crystal; system; method; remark; result
non-crystalline InGaZnO4; "O atom (bonded to 4 Zn; 3.19 Å from the defect) at an O vacancy holding one H (charge -1; as H on metal; the missing O was bonded to 3 In and 1 Zn; nearest metals Zn at 1.5 Å, Zn at 1.7 Å, Zn at 1.8 Å, Zn at 2.4 Å and Zn at 3.2 Å)"; HSE06 on r2SCAN geometries; "such values missed their lab check; a learned potential made the glass; metals trap two of the electrons, and in HSE06 such forms are almost never as stable as charge +1; includes a lasting rearrangement of the glass"; ¹⁷O C_Q 0.95 MHz
SiMe2(NMe2)2 adsorbed on amorphous SiO2 with 4.1 F per nm²; coverage 0.69 per nm², intact; HSE06-D3//r2SCAN+rVV10; "not checked against measurements; one small patch, and a learned potential made the glass; the surface is metastable, as it has a lower form"; adsorbate binding energy E_b (more negative = stronger binding) -0.78 eV